Computed values

crystal & symmetry & theory & ⟨d_NN⟩ (Cr site, 3-fold coordination) [Å] \\
\hline
TaNb4CrC3 & Cm & DFT (r2SCAN) & 2.013 \\
W3CrO12 & Cm & DFT (r2SCAN) & 1.633 \\